Simulation summary

Q: What does HSE06 on r2SCAN geometries give for an O atom (bonded to 2 Ga and 1 Zn; 2.94 Å from the defect) at interstitial H (charge +1; as a hydroxyl; nearest metals Ga at 2.3 Å, Zn at 2.4 Å, Zn at 2.5 Å, Ga at 2.6 Å and Zn at 3.2 Å) in amorphous InGaZnO4 quenched at 3 K/ps (remark: such values missed their lab check; a learned potential made the glass)?
A: The oxygen-17 quadrupolar coupling C_Q is 4.83 MHz.